DFT results

Ba2SrZr2PbO9 (space group P-3m1) was studied in mBEEF (remark: doubtful: the cell and its end members may not have kept one structure), where its Ba3Zr2PbO9–Sr3Zr2PbO9 mixing energy (P-3m1 endmembers as reference) equals 0.093 meV/atom.